Relaxed structures from a DFT study of the Ti adatom on Si-terminated C54 TiSi2(011)

They can include metastable forms and reference structures, such as a clean host or a free molecule. Learned potentials proposed many of the starting structures, and made any amorphous part.

A slab (Si56Ti25), relaxed in r2SCAN with the first 32 atoms held:
81
Lattice="9.5573 -5.9228 0 9.5573 5.9228 0 0 0 24" pbc="T T F"
Si 9.557 -5.202 6.5
Si 5.973 -2.241 6.5
Si 10.752 -2.241 6.5
Si 4.779 0.72 6.5
Si 9.557 0.72 6.5
Si 14.336 0.72 6.5
Si 5.973 3.682 6.5
Si 10.752 3.682 6.5
Ti 8.363 -3.169 7.462
Ti 13.141 -3.169 7.462
Ti 2.389 -0.208 7.462
Ti 7.168 -0.208 7.462
Ti 11.947 -0.208 7.462
Ti 16.725 -0.208 7.462
Ti 8.363 2.753 7.462
Ti 13.141 2.753 7.462
Si 10.752 -4.098 8.424
Si 4.779 -1.137 8.424
Si 9.557 -1.137 8.424
Si 14.336 -1.137 8.424
Si 5.973 1.825 8.424
Si 10.752 1.825 8.424
Si 15.531 1.825 8.424
Si 9.557 4.786 8.424
Si 8.363 -5.098 9.46
Si 7.168 -2.137 9.46
Si 11.947 -2.137 9.46
Si 3.584 0.824 9.46
Si 8.363 0.825 9.46
Si 13.141 0.824 9.46
Si 7.168 3.786 9.46
Si 11.947 3.786 9.46
Ti 9.537 -3.06 10.415
Ti 1.199 -0.106 10.433
Ti 10.757 -0.108 10.416
Ti 15.55 -0.103 10.418
Ti 4.793 2.845 10.446
Ti 14.322 2.871 10.432
Ti 5.952 -0.116 10.456
Ti 9.566 2.853 10.464
Si 7.171 -4 11.403
Si 13.178 -1.074 11.359
Si 8.344 -1.037 11.41
Si 7.163 1.917 11.364
Si 11.954 1.922 11.364
Si 8.369 4.894 11.407
Si 11.929 -4.002 11.461
Si 3.535 -1.028 11.465
Si 9.527 -4.909 12.304
Si 10.755 -2.01 12.295
Si 14.341 0.915 12.393
Si 5.933 -2.069 12.467
Si 15.56 -2.016 12.513
Si 9.568 0.842 12.46
Si 4.736 0.954 12.466
Si 10.776 3.898 12.533
Ti 12.017 -0.047 13.31
Ti 8.382 2.925 13.323
Ti 13.153 -2.898 13.436
Ti 8.291 -2.849 13.434
Ti 7.077 -0.008 13.355
Ti 16.806 0.019 13.424
Ti 13.128 2.91 13.388
Ti 2.318 0.134 13.482
Si 10.828 2.025 14.173
Si 6.066 2.165 14.232
Si 15.552 2.011 14.262
Si 4.662 -0.973 14.366
Si 14.451 -0.716 14.369
Si 9.525 4.799 14.469
Si 10.363 -1.617 14.583
Si 9.543 -4.76 14.677
Si 8.181 1.197 15.296
Si 8.168 -1.129 15.445
Si 3.912 1.018 15.392
Si 11.477 -3.698 15.467
Si 12.79 1.238 15.465
Ti 12.498 -1.311 15.846
Si 4.706 -2.899 15.92
Si 14.487 -2.853 16.026
Si 9.627 2.898 16.006

A slab (Si56Ti25), relaxed in r2SCAN with the first 32 atoms held:
81
Lattice="9.5573 -5.9228 0 9.5573 5.9228 0 0 0 24" pbc="T T F"
Si 9.557 -5.202 6.5
Si 5.973 -2.241 6.5
Si 10.752 -2.241 6.5
Si 4.779 0.72 6.5
Si 9.557 0.72 6.5
Si 14.336 0.72 6.5
Si 5.973 3.682 6.5
Si 10.752 3.682 6.5
Ti 8.363 -3.169 7.462
Ti 13.141 -3.169 7.462
Ti 2.389 -0.208 7.462
Ti 7.168 -0.208 7.462
Ti 11.947 -0.208 7.462
Ti 16.725 -0.208 7.462
Ti 8.363 2.753 7.462
Ti 13.141 2.753 7.462
Si 10.752 -4.098 8.424
Si 4.779 -1.137 8.424
Si 9.557 -1.137 8.424
Si 14.336 -1.137 8.424
Si 5.973 1.825 8.424
Si 10.752 1.825 8.424
Si 15.531 1.825 8.424
Si 9.557 4.786 8.424
Si 8.363 -5.098 9.46
Si 7.168 -2.137 9.46
Si 11.947 -2.137 9.46
Si 3.584 0.824 9.46
Si 8.363 0.825 9.46
Si 13.141 0.824 9.46
Si 7.168 3.786 9.46
Si 11.947 3.786 9.46
Ti 1.2 -0.094 10.439
Ti 5.971 -0.131 10.439
Ti 15.531 -0.107 10.424
Ti 4.759 2.837 10.416
Ti 9.571 2.859 10.447
Ti 14.347 2.862 10.45
Ti 9.562 -3.066 10.454
Ti 10.738 -0.113 10.453
Si 7.177 -4.04 11.41
Si 11.947 -4.002 11.43
Si 13.147 -1.052 11.361
Si 8.327 -1.042 11.417
Si 7.16 1.875 11.419
Si 11.949 1.95 11.354
Si 8.381 4.912 11.354
Si 3.564 -1.068 11.457
Si 15.582 -2.068 12.264
Si 4.746 0.949 12.333
Si 9.576 -5.034 12.467
Si 5.963 -2.037 12.543
Si 10.76 -2.016 12.502
Si 14.387 0.849 12.488
Si 9.506 0.93 12.458
Si 10.769 3.916 12.516
Ti 8.383 -2.952 13.335
Ti 11.909 0.075 13.265
Ti 8.358 3.053 13.298
Ti 13.213 -2.899 13.405
Ti 16.738 -0.078 13.414
Ti 13.103 2.86 13.407
Ti 2.43 0.005 13.488
Ti 7.148 0.05 13.457
Si 10.839 -3.83 14.235
Si 10.739 2.153 14.232
Si 9.46 -0.832 14.319
Si 15.693 2.051 14.291
Si 4.659 -1.088 14.431
Si 14.126 -0.616 14.502
Si 9.541 5.056 14.462
Si 6.136 3.624 14.62
Si 5.103 1.229 14.717
Si 8.285 -4.723 15.332
Si 7.47 1.847 15.393
Ti 11.799 -1.531 15.459
Si 12.654 1.097 15.592
Si 3.048 1.829 15.771
Si 9.437 -2.771 15.87
Si 14.261 2.871 15.925
Si 9.451 3.099 15.912

A slab (Si56Ti25), relaxed in r2SCAN with the first 32 atoms held:
81
Lattice="9.5573 -5.9228 0 9.5573 5.9228 0 0 0 24" pbc="T T F"
Si 9.557 -5.202 6.5
Si 5.973 -2.241 6.5
Si 10.752 -2.241 6.5
Si 4.779 0.72 6.5
Si 9.557 0.72 6.5
Si 14.336 0.72 6.5
Si 5.973 3.682 6.5
Si 10.752 3.682 6.5
Ti 8.363 -3.169 7.462
Ti 13.141 -3.169 7.462
Ti 2.389 -0.208 7.462
Ti 7.168 -0.208 7.462
Ti 11.947 -0.208 7.462
Ti 16.725 -0.208 7.462
Ti 8.363 2.753 7.462
Ti 13.141 2.753 7.462
Si 10.752 -4.098 8.424
Si 4.779 -1.137 8.424
Si 9.557 -1.137 8.424
Si 14.336 -1.137 8.424
Si 5.973 1.825 8.424
Si 10.752 1.825 8.424
Si 15.531 1.825 8.424
Si 9.557 4.786 8.424
Si 8.363 -5.098 9.46
Si 7.168 -2.137 9.46
Si 11.947 -2.137 9.46
Si 3.584 0.824 9.46
Si 8.363 0.825 9.46
Si 13.141 0.824 9.46
Si 7.168 3.786 9.46
Si 11.947 3.786 9.46
Ti 9.543 -3.074 10.429
Ti 1.203 -0.119 10.425
Ti 5.971 -0.112 10.438
Ti 10.737 -0.107 10.442
Ti 15.529 -0.1 10.434
Ti 4.785 2.852 10.437
Ti 9.561 2.866 10.44
Ti 14.344 2.859 10.444
Si 7.176 -3.996 11.405
Si 11.952 -4.032 11.403
Si 3.583 -1.037 11.398
Si 8.341 -1.042 11.419
Si 13.15 -1.018 11.361
Si 7.174 1.908 11.398
Si 11.944 1.902 11.395
Si 8.365 4.886 11.389
Si 10.782 -2.066 12.324
Si 9.574 -4.997 12.363
Si 5.969 -2.042 12.509
Si 15.536 -2.029 12.467
Si 4.794 0.919 12.464
Si 9.568 0.903 12.495
Si 14.342 0.918 12.46
Si 10.75 3.888 12.517
Ti 13.172 -2.893 13.283
Ti 8.358 3 13.34
Ti 13.135 2.988 13.332
Ti 8.434 -3.009 13.426
Ti 11.931 -0.056 13.394
Ti 2.406 0.022 13.402
Ti 16.705 -0.011 13.376
Ti 7.141 -0.015 13.464
Si 15.629 2.121 14.233
Si 6.031 2.168 14.234
Si 10.871 2.077 14.289
Si 4.682 -0.873 14.367
Si 14.286 -0.86 14.411
Si 9.42 -0.726 14.402
Si 9.346 5.009 14.479
Si 10.246 -4.603 14.789
Si 11.212 -2.258 14.755
Si 12.994 1.236 15.288
Si 3.112 1.541 15.312
Si 8.021 1.38 15.398
Si 7.896 -4.771 15.536
Si 4.732 -2.854 15.898
Si 9.531 3.057 15.933
Si 14.325 -2.796 15.951
Ti 9.174 -2.741 16.042

A slab (Si84Ti36), relaxed in r2SCAN with the first 48 atoms held:
120
Lattice="14.3359 0 0 4.7786 11.8455 0 0 0 24" pbc="T T F"
Si 4.779 0.721 6.5
Si 9.557 0.721 6.5
Si 14.336 0.721 6.5
Si 5.973 3.682 6.5
Si 10.752 3.682 6.5
Si 15.531 3.682 6.5
Si 4.779 6.643 6.5
Si 9.557 6.643 6.5
Si 14.336 6.643 6.5
Si 5.973 9.605 6.5
Si 10.752 9.605 6.5
Si 15.531 9.605 6.5
Ti 3.584 2.753 7.462
Ti 8.363 2.753 7.462
Ti 13.141 2.753 7.462
Ti 2.389 5.715 7.462
Ti 7.168 5.715 7.462
Ti 11.947 5.715 7.462
Ti 3.584 8.676 7.462
Ti 8.363 8.676 7.462
Ti 13.141 8.676 7.462
Ti 7.168 11.637 7.462
Ti 11.947 11.637 7.462
Ti 16.725 11.637 7.462
Si 1.195 1.825 8.424
Si 5.973 1.825 8.424
Si 10.752 1.825 8.424
Si 4.779 4.786 8.424
Si 9.557 4.786 8.424
Si 14.336 4.786 8.424
Si 5.973 7.748 8.424
Si 10.752 7.748 8.424
Si 15.531 7.748 8.424
Si 4.779 10.709 8.424
Si 9.557 10.709 8.424
Si 14.336 10.709 8.424
Si 3.584 0.825 9.46
Si 8.363 0.825 9.46
Si 13.141 0.825 9.46
Si 2.389 3.786 9.46
Si 7.168 3.786 9.46
Si 11.947 3.786 9.46
Si 3.584 6.747 9.46
Si 8.363 6.747 9.46
Si 13.141 6.747 9.46
Si 7.168 9.709 9.46
Si 11.947 9.709 9.46
Si 16.725 9.709 9.46
Ti 4.78 2.852 10.442
Ti 9.559 2.852 10.442
Ti 14.337 2.852 10.442
Ti 5.969 5.813 10.433
Ti 10.748 5.813 10.433
Ti 15.526 5.813 10.433
Ti 4.78 8.775 10.442
Ti 9.559 8.775 10.442
Ti 14.337 8.775 10.442
Ti 5.969 11.736 10.433
Ti 10.748 11.736 10.433
Ti 15.527 11.736 10.433
Si 2.394 1.9 11.387
Si 7.173 1.9 11.387
Si 11.951 1.9 11.387
Si 3.584 4.886 11.39
Si 8.362 4.886 11.39
Si 13.141 4.886 11.39
Si 7.173 7.823 11.387
Si 11.951 7.823 11.387
Si 16.73 7.823 11.387
Si 8.362 10.809 11.39
Si 13.141 10.809 11.39
Si 17.919 10.809 11.39
Si 4.801 0.921 12.464
Si 9.579 0.921 12.464
Si 14.358 0.921 12.464
Si 5.978 3.864 12.488
Si 10.756 3.864 12.488
Si 15.535 3.864 12.488
Si 4.801 6.844 12.464
Si 9.579 6.844 12.464
Si 14.358 6.844 12.464
Si 5.978 9.787 12.488
Si 10.756 9.787 12.488
Si 15.535 9.787 12.488
Ti 3.593 2.995 13.327
Ti 8.372 2.995 13.327
Ti 13.151 2.995 13.327
Ti 8.372 8.917 13.327
Ti 13.151 8.917 13.327
Ti 17.929 8.917 13.327
Ti 2.386 5.888 13.407
Ti 7.165 5.888 13.407
Ti 11.944 5.888 13.407
Ti 7.165 11.811 13.407
Ti 11.944 11.811 13.407
Ti 16.722 11.811 13.407
Si 1.317 2.095 14.27
Si 6.095 2.095 14.27
Si 10.874 2.095 14.27
Si 6.095 8.018 14.27
Si 10.874 8.018 14.27
Si 15.653 8.018 14.27
Si 4.709 5.046 14.386
Si 9.488 5.046 14.386
Si 14.266 5.046 14.386
Si 4.709 10.968 14.386
Si 9.488 10.968 14.386
Si 14.266 10.968 14.386
Si 3.441 1.267 15.285
Si 8.219 1.267 15.285
Si 12.998 1.267 15.285
Si 3.441 7.19 15.285
Si 8.22 7.19 15.285
Si 12.998 7.19 15.285
Si 4.748 3.082 15.902
Si 9.527 3.082 15.902
Si 14.305 3.082 15.902
Si 4.748 9.005 15.902
Si 9.527 9.005 15.902
Si 14.305 9.005 15.902

A slab (Si84Ti37), relaxed in r2SCAN with the first 48 atoms held:
121
Lattice="14.3359 0 0 4.7786 11.8455 0 0 0 24" pbc="T T F"
Si 4.779 0.721 6.5
Si 9.557 0.721 6.5
Si 14.336 0.721 6.5
Si 5.973 3.682 6.5
Si 10.752 3.682 6.5
Si 15.531 3.682 6.5
Si 4.779 6.643 6.5
Si 9.557 6.643 6.5
Si 14.336 6.643 6.5
Si 5.973 9.605 6.5
Si 10.752 9.605 6.5
Si 15.531 9.605 6.5
Ti 3.584 2.753 7.462
Ti 8.363 2.753 7.462
Ti 13.141 2.753 7.462
Ti 2.389 5.715 7.462
Ti 7.168 5.715 7.462
Ti 11.947 5.715 7.462
Ti 3.584 8.676 7.462
Ti 8.363 8.676 7.462
Ti 13.141 8.676 7.462
Ti 7.168 11.637 7.462
Ti 11.947 11.637 7.462
Ti 16.725 11.637 7.462
Si 1.195 1.825 8.424
Si 5.973 1.825 8.424
Si 10.752 1.825 8.424
Si 4.779 4.786 8.424
Si 9.557 4.786 8.424
Si 14.336 4.786 8.424
Si 5.973 7.748 8.424
Si 10.752 7.748 8.424
Si 15.531 7.748 8.424
Si 4.779 10.709 8.424
Si 9.557 10.709 8.424
Si 14.336 10.709 8.424
Si 3.584 0.825 9.46
Si 8.363 0.825 9.46
Si 13.141 0.825 9.46
Si 2.389 3.786 9.46
Si 7.168 3.786 9.46
Si 11.947 3.786 9.46
Si 3.584 6.747 9.46
Si 8.363 6.747 9.46
Si 13.141 6.747 9.46
Si 7.168 9.709 9.46
Si 11.947 9.709 9.46
Si 16.725 9.709 9.46
Ti 4.784 2.843 10.449
Ti 9.561 2.843 10.438
Ti 14.327 2.843 10.423
Ti 5.969 5.806 10.443
Ti 10.748 5.81 10.399
Ti 15.523 5.835 10.434
Ti 9.551 8.78 10.428
Ti 5.978 11.736 10.431
Ti 15.537 11.74 10.435
Ti 10.749 11.754 10.434
Ti 4.786 8.773 10.457
Ti 14.341 8.757 10.49
Si 2.395 1.894 11.436
Si 7.185 1.906 11.396
Si 11.952 1.892 11.393
Si 8.328 4.832 11.381
Si 3.609 4.886 11.4
Si 13.11 4.925 11.359
Si 7.174 7.827 11.381
Si 11.965 7.799 11.398
Si 16.722 7.836 11.409
Si 8.348 10.828 11.386
Si 13.157 10.822 11.394
Si 17.929 10.806 11.43
Si 15.581 3.923 12.263
Si 14.369 0.949 12.42
Si 10.757 3.883 12.432
Si 9.47 6.759 12.354
Si 10.758 9.917 12.382
Si 4.801 0.946 12.5
Si 9.606 0.937 12.472
Si 5.954 3.834 12.53
Si 14.317 6.729 12.543
Si 4.826 6.845 12.487
Si 5.995 9.781 12.521
Si 15.533 9.829 12.526
Ti 13.225 3.071 13.222
Ti 8.385 3 13.339
Ti 8.423 8.905 13.326
Ti 17.925 8.903 13.346
Ti 3.512 3.007 13.417
Ti 2.422 5.908 13.413
Ti 7.172 5.872 13.403
Ti 13.134 8.899 13.366
Ti 7.195 11.815 13.435
Ti 11.979 11.837 13.398
Ti 11.992 0.031 13.468
Ti 11.926 5.857 13.503
Si 10.745 8.056 13.82
Si 6.127 2.099 14.336
Si 10.928 2.154 14.262
Si 6.17 8.012 14.333
Si 15.691 8.104 14.267
Si 4.733 10.947 14.32
Si 4.741 5.018 14.408
Si 9.498 5.052 14.423
Si 14.315 10.98 14.434
Si 9.59 10.916 14.455
Si 1.02 1.722 14.57
Si 15.428 4.063 14.631
Si 3.68 1.179 15.244
Ti 14.192 6.238 15.171
Si 8.29 1.231 15.285
Si 8.311 7.12 15.299
Si 3.478 7.198 15.311
Si 13.116 1.576 15.451
Si 13.047 4.045 15.551
Si 12.126 7.745 15.62
Si 9.556 3.074 15.907
Si 9.797 8.86 15.921
Si 4.791 9.018 15.927
Si 14.153 8.994 15.868
Si 4.797 3.07 15.989

A slab (Si84Ti37), relaxed in r2SCAN with the first 48 atoms held:
121
Lattice="14.3359 0 0 4.7786 11.8455 0 0 0 24" pbc="T T F"
Si 4.779 0.721 6.5
Si 9.557 0.721 6.5
Si 14.336 0.721 6.5
Si 5.973 3.682 6.5
Si 10.752 3.682 6.5
Si 15.531 3.682 6.5
Si 4.779 6.643 6.5
Si 9.557 6.643 6.5
Si 14.336 6.643 6.5
Si 5.973 9.605 6.5
Si 10.752 9.605 6.5
Si 15.531 9.605 6.5
Ti 3.584 2.753 7.462
Ti 8.363 2.753 7.462
Ti 13.141 2.753 7.462
Ti 2.389 5.715 7.462
Ti 7.168 5.715 7.462
Ti 11.947 5.715 7.462
Ti 3.584 8.676 7.462
Ti 8.363 8.676 7.462
Ti 13.141 8.676 7.462
Ti 7.168 11.637 7.462
Ti 11.947 11.637 7.462
Ti 16.725 11.637 7.462
Si 1.195 1.825 8.424
Si 5.973 1.825 8.424
Si 10.752 1.825 8.424
Si 4.779 4.786 8.424
Si 9.557 4.786 8.424
Si 14.336 4.786 8.424
Si 5.973 7.748 8.424
Si 10.752 7.748 8.424
Si 15.531 7.748 8.424
Si 4.779 10.709 8.424
Si 9.557 10.709 8.424
Si 14.336 10.709 8.424
Si 3.584 0.825 9.46
Si 8.363 0.825 9.46
Si 13.141 0.825 9.46
Si 2.389 3.786 9.46
Si 7.168 3.786 9.46
Si 11.947 3.786 9.46
Si 3.584 6.747 9.46
Si 8.363 6.747 9.46
Si 13.141 6.747 9.46
Si 7.168 9.709 9.46
Si 11.947 9.709 9.46
Si 16.725 9.709 9.46
Ti 4.786 2.835 10.44
Ti 14.331 2.843 10.434
Ti 5.977 5.812 10.421
Ti 10.752 5.813 10.431
Ti 15.526 5.814 10.431
Ti 4.776 8.774 10.442
Ti 9.557 8.78 10.441
Ti 14.332 8.796 10.433
Ti 5.964 11.732 10.447
Ti 10.743 11.738 10.435
Ti 15.524 11.742 10.441
Ti 9.564 2.849 10.453
Si 2.39 1.893 11.391
Si 7.176 1.899 11.396
Si 11.959 1.898 11.405
Si 3.602 4.859 11.359
Si 8.37 4.886 11.38
Si 13.13 4.88 11.38
Si 7.17 7.822 11.381
Si 11.944 7.832 11.385
Si 16.714 7.863 11.365
Si 8.359 10.805 11.4
Si 13.132 10.834 11.405
Si 17.907 10.792 11.425
Si 15.54 3.874 12.44
Si 4.802 6.837 12.424
Si 14.313 6.855 12.443
Si 4.802 0.919 12.474
Si 9.587 0.94 12.481
Si 14.346 0.911 12.486
Si 5.968 3.857 12.494
Si 10.768 3.868 12.502
Si 9.579 6.835 12.46
Si 5.956 9.759 12.502
Si 10.748 9.8 12.494
Si 15.521 9.809 12.494
Ti 3.601 2.999 13.315
Ti 8.37 3.008 13.33
Ti 13.183 3.002 13.34
Ti 16.692 5.953 13.272
Ti 8.359 8.893 13.33
Ti 13.132 8.939 13.33
Ti 7.17 5.884 13.384
Ti 11.962 5.888 13.42
Ti 17.899 8.837 13.399
Ti 7.14 11.796 13.405
Ti 11.931 11.837 13.446
Ti 16.729 11.826 13.434
Si 15.567 8.051 14.22
Si 1.387 2.127 14.274
Si 10.902 2.116 14.308
Si 6.065 2.184 14.301
Si 4.699 5.142 14.313
Si 14.341 5.064 14.329
Si 6.085 7.982 14.292
Si 10.861 8.014 14.254
Si 9.485 5.053 14.4
Si 4.71 10.915 14.405
Si 9.476 10.926 14.378
Si 14.268 10.986 14.395
Si 3.498 1.162 15.249
Si 8.197 1.302 15.305
Si 13.096 1.253 15.309
Si 8.21 7.164 15.291
Si 12.973 7.22 15.298
Ti 2.492 4.408 15.505
Si 3.193 7.041 15.477
Si 9.528 3.101 15.912
Si 14.356 3.143 15.905
Si 4.666 8.89 15.898
Si 9.522 8.978 15.908
Si 14.289 9.02 15.921
Si 4.656 3.038 15.974

A slab (Si84Ti37), relaxed in r2SCAN with the first 48 atoms held:
121
Lattice="14.3359 0 0 4.7786 11.8455 0 0 0 24" pbc="T T F"
Si 4.779 0.721 6.5
Si 9.557 0.721 6.5
Si 14.336 0.721 6.5
Si 5.973 3.682 6.5
Si 10.752 3.682 6.5
Si 15.531 3.682 6.5
Si 4.779 6.643 6.5
Si 9.557 6.643 6.5
Si 14.336 6.643 6.5
Si 5.973 9.605 6.5
Si 10.752 9.605 6.5
Si 15.531 9.605 6.5
Ti 3.584 2.753 7.462
Ti 8.363 2.753 7.462
Ti 13.141 2.753 7.462
Ti 2.389 5.715 7.462
Ti 7.168 5.715 7.462
Ti 11.947 5.715 7.462
Ti 3.584 8.676 7.462
Ti 8.363 8.676 7.462
Ti 13.141 8.676 7.462
Ti 7.168 11.637 7.462
Ti 11.947 11.637 7.462
Ti 16.725 11.637 7.462
Si 1.195 1.825 8.424
Si 5.973 1.825 8.424
Si 10.752 1.825 8.424
Si 4.779 4.786 8.424
Si 9.557 4.786 8.424
Si 14.336 4.786 8.424
Si 5.973 7.748 8.424
Si 10.752 7.748 8.424
Si 15.531 7.748 8.424
Si 4.779 10.709 8.424
Si 9.557 10.709 8.424
Si 14.336 10.709 8.424
Si 3.584 0.825 9.46
Si 8.363 0.825 9.46
Si 13.141 0.825 9.46
Si 2.389 3.786 9.46
Si 7.168 3.786 9.46
Si 11.947 3.786 9.46
Si 3.584 6.747 9.46
Si 8.363 6.747 9.46
Si 13.141 6.747 9.46
Si 7.168 9.709 9.46
Si 11.947 9.709 9.46
Si 16.725 9.709 9.46
Ti 9.554 2.847 10.43
Ti 4.777 2.853 10.431
Ti 5.979 5.808 10.411
Ti 10.761 5.811 10.441
Ti 15.524 5.819 10.404
Ti 4.786 8.776 10.447
Ti 14.337 8.792 10.448
Ti 5.973 11.731 10.448
Ti 15.525 11.729 10.436
Ti 14.335 2.836 10.463
Ti 9.561 8.795 10.452
Ti 10.735 11.739 10.452
Si 2.397 1.919 11.412
Si 7.159 1.906 11.395
Si 11.933 1.894 11.395
Si 3.583 4.879 11.36
Si 8.379 4.88 11.369
Si 13.134 4.867 11.38
Si 7.185 7.818 11.377
Si 11.967 7.834 11.397
Si 16.718 7.816 11.38
Si 8.345 10.839 11.431
Si 13.117 10.811 11.413
Si 17.898 10.771 11.429
Si 14.276 0.925 12.345
Si 9.538 0.917 12.437
Si 15.51 3.88 12.429
Si 4.81 6.809 12.393
Si 14.31 6.809 12.435
Si 4.779 0.948 12.498
Si 10.75 3.848 12.49
Si 5.984 3.886 12.453
Si 9.582 6.85 12.455
Si 5.998 9.795 12.472
Si 10.765 9.806 12.52
Si 15.544 9.805 12.527
Ti 8.368 3 13.314
Ti 8.367 8.916 13.329
Ti 7.156 0.009 13.45
Ti 13.131 2.96 13.364
Ti 3.59 3.061 13.378
Ti 2.413 5.87 13.366
Ti 7.213 5.881 13.363
Ti 11.926 5.875 13.375
Ti 3.584 8.796 13.362
Ti 13.167 8.922 13.378
Ti 16.75 11.832 13.424
Ti 2.32 0.052 13.48
Si 10.766 2.069 14.225
Si 15.596 7.918 14.177
Si 6.135 7.964 14.226
Si 6.055 2.237 14.264
Si 10.879 7.986 14.279
Si 9.508 5.047 14.381
Si 14.294 5.009 14.397
Si 4.776 5.245 14.406
Si 4.82 10.626 14.432
Si 9.449 10.965 14.402
Si 14.339 11.021 14.415
Si 1.38 2.384 14.452
Si 13.974 0.966 14.824
Si 13.101 7.035 15.231
Si 3.588 1.185 15.335
Si 8.121 1.355 15.338
Si 8.237 7.165 15.274
Si 2.448 4.232 15.516
Si 3.374 7.085 15.505
Si 9.527 3.104 15.903
Si 14.356 8.859 15.913
Si 9.53 8.983 15.899
Si 4.699 3.15 16.026
Si 4.894 8.82 15.986
Ti 15.478 6.291 16.222

A slab (Si84Ti37), relaxed in r2SCAN with the first 48 atoms held:
121
Lattice="14.3359 0 0 4.7786 11.8455 0 0 0 24" pbc="T T F"
Si 4.779 0.721 6.5
Si 9.557 0.721 6.5
Si 14.336 0.721 6.5
Si 5.973 3.682 6.5
Si 10.752 3.682 6.5
Si 15.531 3.682 6.5
Si 4.779 6.643 6.5
Si 9.557 6.643 6.5
Si 14.336 6.643 6.5
Si 5.973 9.605 6.5
Si 10.752 9.605 6.5
Si 15.531 9.605 6.5
Ti 3.584 2.753 7.462
Ti 8.363 2.753 7.462
Ti 13.141 2.753 7.462
Ti 2.389 5.715 7.462
Ti 7.168 5.715 7.462
Ti 11.947 5.715 7.462
Ti 3.584 8.676 7.462
Ti 8.363 8.676 7.462
Ti 13.141 8.676 7.462
Ti 7.168 11.637 7.462
Ti 11.947 11.637 7.462
Ti 16.725 11.637 7.462
Si 1.195 1.825 8.424
Si 5.973 1.825 8.424
Si 10.752 1.825 8.424
Si 4.779 4.786 8.424
Si 9.557 4.786 8.424
Si 14.336 4.786 8.424
Si 5.973 7.748 8.424
Si 10.752 7.748 8.424
Si 15.531 7.748 8.424
Si 4.779 10.709 8.424
Si 9.557 10.709 8.424
Si 14.336 10.709 8.424
Si 3.584 0.825 9.46
Si 8.363 0.825 9.46
Si 13.141 0.825 9.46
Si 2.389 3.786 9.46
Si 7.168 3.786 9.46
Si 11.947 3.786 9.46
Si 3.584 6.747 9.46
Si 8.363 6.747 9.46
Si 13.141 6.747 9.46
Si 7.168 9.709 9.46
Si 11.947 9.709 9.46
Si 16.725 9.709 9.46
Ti 4.786 2.835 10.439
Ti 14.331 2.843 10.433
Ti 5.977 5.812 10.421
Ti 10.752 5.813 10.431
Ti 15.526 5.814 10.431
Ti 4.776 8.774 10.442
Ti 9.557 8.78 10.441
Ti 14.332 8.796 10.433
Ti 5.964 11.732 10.447
Ti 10.743 11.738 10.435
Ti 15.524 11.742 10.441
Ti 9.564 2.849 10.453
Si 2.39 1.894 11.391
Si 7.176 1.899 11.396
Si 11.959 1.898 11.405
Si 3.602 4.859 11.359
Si 8.37 4.886 11.38
Si 13.13 4.88 11.38
Si 7.17 7.822 11.381
Si 11.944 7.832 11.385
Si 16.714 7.863 11.365
Si 8.359 10.804 11.4
Si 13.132 10.834 11.405
Si 17.907 10.792 11.425
Si 15.54 3.874 12.439
Si 4.802 6.837 12.424
Si 14.314 6.855 12.443
Si 4.801 0.919 12.473
Si 9.587 0.94 12.481
Si 14.346 0.911 12.486
Si 5.968 3.857 12.494
Si 10.768 3.868 12.502
Si 9.579 6.835 12.46
Si 5.956 9.759 12.502
Si 10.748 9.8 12.494
Si 15.521 9.809 12.494
Ti 3.601 2.999 13.315
Ti 8.37 3.008 13.33
Ti 13.183 3.002 13.34
Ti 16.693 5.952 13.272
Ti 8.359 8.892 13.331
Ti 13.132 8.939 13.33
Ti 7.169 5.884 13.384
Ti 11.962 5.888 13.419
Ti 17.899 8.837 13.399
Ti 7.14 11.796 13.405
Ti 11.931 11.837 13.446
Ti 16.729 11.827 13.434
Si 15.567 8.051 14.22
Si 1.387 2.127 14.275
Si 10.902 2.116 14.308
Si 6.064 2.183 14.301
Si 4.699 5.141 14.313
Si 14.341 5.064 14.329
Si 6.084 7.982 14.292
Si 10.862 8.014 14.254
Si 9.485 5.053 14.4
Si 4.709 10.916 14.406
Si 9.475 10.926 14.378
Si 14.267 10.986 14.395
Si 3.498 1.163 15.248
Si 8.196 1.302 15.306
Si 13.096 1.252 15.309
Si 8.209 7.164 15.292
Si 12.974 7.22 15.298
Ti 2.492 4.407 15.506
Si 3.193 7.04 15.476
Si 9.528 3.1 15.912
Si 14.355 3.143 15.905
Si 4.665 8.89 15.899
Si 9.521 8.977 15.908
Si 14.289 9.021 15.922
Si 4.657 3.039 15.974
